Formula	Symmetry	Method	Formation energy per atom [eV atom⁻¹]
BiAgTe₂	#43	r2SCAN+D4	-0.13